Relaxed structures from a DFT study of the gas-phase oxidative addition MoBr4 + H2O → MoH(OH)Br4

They can include metastable forms and fragments. Learned potentials proposed many of the starting structures.

A free molecule (4 Br, 2 H, 1 Mo and 1 O atoms, singlet), relaxed in ωB97X-D3(BJ):
8
pbc="F F F"
Mo 0.029 -0.351 -0.031
Br -2.024 -1.012 0.993
Br 0.08 -2.386 -1.323
Br -0.086 1.977 1.036
Br 2.331 -0.603 0.543
H 0.165 -0.074 1.563
O -0.214 0.746 -1.48
H -0.281 1.704 -1.301

The reactants' complex (4 Br, 2 H, 1 Mo and 1 O atoms, triplet), relaxed in ωB97X-D3(BJ):
8
pbc="F F F"
Mo -0.056 -0.439 -0.63
Br -0.618 -1.963 1.132
Br -1.805 0.855 -1.568
Br 2.174 0.429 -0.778
Br 0.133 -2.058 -2.379
O -0.17 1.072 1.097
H 0.692 1.505 1.201
H -0.35 0.599 1.925
